First-principles data

compound & space group & system & functional & remark & result \\
\hline
CaGe2 & Cmmm & - & PBE+D3 & doubtful: it includes the strain energy of another functional's geometry & relative energy vs. the R$\bar{3}$m polymorph 101.9 meV atom⁻¹ \\
Na$_2$BaS$_2$ & P$\bar{3}$m1 & at the lattice parameters of BaAg$_2$S$_2$ & HSE06@PBE & - & calculated minimum direct energy gap 4.315 eV \\